MgZnGaAl3O8 (R3m) (-1.6% biaxial strain in the (0001) plane) was studied in PET-OMat-S (machine-learned potential), where its average volume per atom equals 9.8 Å³ per atom. Within MACE-MPA-0 (machine-learned potential), Hf4SnGeSi2O16 (P-4m2) (-0.8% uniaxial strain along [001]) is found to have an average volume per atom of 11.8 Å³ per atom. lead zirconate titanate 50/50 (P4/mmm) (started as P4/mmm) was studied in r²SCAN, where its average volume per atom equals 13.3 Å³ per atom. W3MoS8 (Imm2) (+1% biaxial strain in the (010) plane) was studied in PET-OMat-S+D3(BJ) (machine-learned potential), where its average volume per atom equals 17.9 Å³ per atom.